{"compound": "Sn dopant at a symmetric tilt grain boundary in bcc Mo (Σ17, boundary plane (530), rotation axis [001])", "system": "GB solute coverage = 1.15 atoms nm⁻²", "method": "DFT-PBEsol", "remark": "the same calculation in r2SCAN missed its lab check", "segregation energy from its most stable site in bulk Mo (negative if bound) (most stable site) [eV]": -0.77}